Crystal & System & Functional & Result \\
\hline
first transition state for Ga–O bond cleavage in Ga(OH)$_2$(H$_2$O)-OGa(OH)$_2$(H$_2$O) (Ga$_2$O$_3$ cluster model) by HCl in water & 3 further explicit waters, etchant at 1 mol/L, its parts already together, a path on which the metal first binds the new group; at this point: Ga-Cl forms & B3LYP-D4/C-PCM & Ga-O distance (bond to the leaving group) 1.889 Å; magnitude of the imaginary frequency 64 cm-1; Ga-Cl distance (forming bond) 3.166 Å; angle between the forming bond and the bond to the leaving group 68 degrees \\
gaseous Ga(OMe)⁺ & doublet, cation of: methoxogallium & ωB97X-D3(BJ) & Ga-O distance 2.264 Å \\
second transition state of F⁻ attack on the Ga$_2$O$_3$ model cluster Ga(OH)$_2$(H$_2$O)-OGa(OH)$_2$(H$_2$O) in aqueous solution (Ga–O cleavage pathway) & 3 further explicit waters, etchant at 1 mol/L, a path on which the metal first binds the new group; at this point: Ga-O breaks & B3LYP-D4/C-PCM & Ga-O distance (bond to the leaving group) 2.734 Å; magnitude of the imaginary frequency 82 cm-1 \\
gaseous Ga(hfac) & hfac: hexafluoroacetylacetonato & PBE0-D3(BJ) & Ga-O distance (centre to ligand) 2.090 Å; intrinsic atomic orbital charge on the central Ga 0.49 e; Bader charge on the central Ga 0.78 e \\